formula	case	theory	remark	shortest adsorbate-surface Rh-Rh bond length [Å]	d(C_ads–Rh_surf), shortest [Å]	longest Rh-C bond length in the adsorbate [Å]	longest C-C bond length in the adsorbate [Å]
Rh(C2H4)2Cp adsorbed on Rh(211) precovered with 1.7 (Cp) per nm²	1.78 nm² cell	rev-vdW-DF2	the search may have missed a lower arrangement of the layer	2.69	2.03	2.22	1.50